Calculated properties

PBEsol predicts that TiHf2GeO8 [P2] has a highest zone-centre vibration of the computed cell of 820.1 cm⁻¹ and an energy of mixing from HfTiO4 and HfGeO4 in the P2/c structure of -4.223 meV/atom.

PBEsol predicts that GaAlAs2 [Cm] has a highest zone-centre vibration of the computed cell of 357.9 cm⁻¹.

PET-MAD-S 1.6 (machine-learned potential) gives Zn4SeS3 [P-43m] a highest zone-centre vibration of the computed cell of 306.9 cm⁻¹ and an energy of mixing from ZnS and ZnSe in the F-43m structure of 8.510 meV/atom.

PET-OMAD-S (machine-learned potential) gives In3Al [I4/mmm] (remark: doubtful: it relaxed to a cell whose proportions differ from the given one's by over 8%) a highest zone-centre vibration of the computed cell of 153.6 cm⁻¹ and an energy of mixing from In and Al in the I4/mmm structure of 110.8 meV/atom.

LDA gives ZrGeO4 [Cmmm] a highest zone-centre vibration of the computed cell of 801.1 cm⁻¹.

MACE-MPA-0 (machine-learned potential) predicts that BaSrMn2O6 [P-6m2] (remark: not the ground state) has a highest zone-centre vibration of the computed cell of 650.0 cm⁻¹.

PBE gives In3AlP2AsSb [Pmm2] a highest zone-centre vibration of the computed cell of 367.4 cm⁻¹ and an energy of mixing from In4P2AsSb and Al4P2AsSb in the Pmm2 structure of 6.356 meV/atom.

PET-MAD-S 1.6+D3(BJ) (machine-learned potential) gives AgKCsSbCl6 [F-43m] a highest zone-centre vibration of the computed cell of 282.9 cm⁻¹.

LDA gives GeLu2TiO6 [R3] a highest zone-centre vibration of the computed cell of 691.8 cm⁻¹.

PBE+D3(BJ) predicts that CsKNa2 [P4/mmm] (remark: doubtful) has a highest zone-centre vibration of the computed cell of 98.29 cm⁻¹.

PET-OMat-S+D3(BJ) (machine-learned potential) gives ZrHfCs4I8Br4 [C2/m] a highest zone-centre vibration of the computed cell of 230.8 cm⁻¹ and an energy of mixing from Cs4HfZrI12 and Cs4HfZrBr12 in the R-3m structure of 4.261 meV/atom.

PBEsol predicts that Si2GeO6 [C2] has a highest zone-centre vibration of the computed cell of 1098 cm⁻¹ and an energy of mixing from SiO2 and GeO2 in the P3121 structure of 10.20 meV/atom.

rVV10 predicts that SnSiC2 [P-6m2] has a highest zone-centre vibration of the computed cell of 973.2 cm⁻¹.

MACE-MPA-0 (machine-learned potential) predicts that MgCaF4 [P4/mmm] has a highest zone-centre vibration of the computed cell of 429.1 cm⁻¹.

PBEsol predicts that Na2TaNbO6 [P4/m] has a highest zone-centre vibration of the computed cell of 885.1 cm⁻¹.

PET-OMAD-S+D3(BJ) (machine-learned potential) gives AlSc2GaB2N6 [Cm] a highest zone-centre vibration of the computed cell of 1076 cm⁻¹.

PBE+D4 predicts that In2PN [P-4m2] has a highest zone-centre vibration of the computed cell of 453.8 cm⁻¹.

rigid-ion Morse (force field) gives Zr3SnO8 [I-42m] a highest zone-centre vibration of the computed cell of 895.3 cm⁻¹.

GFN1-xTB (tight binding) predicts that Sn2GeSi5 [P1] has a highest zone-centre vibration of the computed cell of 493.8 cm⁻¹ and an energy of mixing from Sn3Si5 and Ge3Si5 in the Cm structure of -58.75 meV/atom.

PBEsol predicts that AlGa3As3P [R3m] has a highest zone-centre vibration of the computed cell of 403.7 cm⁻¹ and an energy of mixing from AlGa3P4 and AlGa3As4 in the P-43m structure of 5.729 meV/atom.

PBEsol gives Si3Ge5 [P-43m] a highest zone-centre vibration of the computed cell of 400.3 cm⁻¹ and an energy of mixing from Ge and Si in the Fd-3m structure of 11.98 meV/atom.

r²SCAN gives BaTeS2 [P-42_1m] a highest zone-centre vibration of the computed cell of 313.4 cm⁻¹.

PBEsol gives Li4S3O [P3m1] a highest zone-centre vibration of the computed cell of 655.3 cm⁻¹ and a hole mass (harmonic mean over directions) of 1.001 m_e.

PET-OMat-S (machine-learned potential) predicts that HfGeSi4N8 [Pm] has a highest zone-centre vibration of the computed cell of 1047 cm⁻¹.

PBE predicts that Sn4Pb4S4TeSe3 [R3m] has a highest zone-centre vibration of the computed cell of 177.1 cm⁻¹ and an energy of mixing from PbSnSSe and PbSnSTe in the R3m structure of 6.771 meV/atom.

PBEsol predicts that InAlPAs [Cm] has a highest zone-centre vibration of the computed cell of 414.0 cm⁻¹.

SevenNet-l3i5 (machine-learned potential) predicts that Cs2Au2I3Br3 [Fmm2] has a highest zone-centre vibration of the computed cell of 211.2 cm⁻¹ and an energy of mixing from CsAuBr3 and CsAuI3 in the I4/mmm structure of -3.539 meV/atom.

MACE-MPA-0 (machine-learned potential) gives ScAlN2 [P3m1] a highest zone-centre vibration of the computed cell of 754.7 cm⁻¹.

LDA predicts that V2CdMnO7 [C2] (remark: not the ground state) has a highest zone-centre vibration of the computed cell of 809.8 cm⁻¹, a largest spin moment on one atom of 3.503 μB and an energy of mixing from Mn2V2O7 and Cd2V2O7 in the C2/m structure of 2.530 meV/atom.

PBE gives cubic perovskite CaCsCl3 a highest zone-centre vibration of the computed cell of 257.9 cm⁻¹.

MACE-MPA-0 (machine-learned potential) predicts that Nb4CaSrBa2O12 [I4/mmm] has a highest zone-centre vibration of the computed cell of 646.4 cm⁻¹ and an energy of mixing from BaSrNb2O6 and BaCaNb2O6 in the P4/mmm structure of 0.640 meV/atom.

PBEsol predicts that Cd2SeS [P-4m2] has a highest zone-centre vibration of the computed cell of 269.9 cm⁻¹ and an energy of mixing from CdS and CdSe in the F-43m structure of 5.720 meV/atom.